Simulation summary

crystal & symmetry & functional & E$_{f}$ [eV per atom] \\
\hline
Bi$_{4}$Ag$_{2}$Se$_{7}$ & P$\bar{3}$m1 & r²SCAN+D4 & -0.33 \\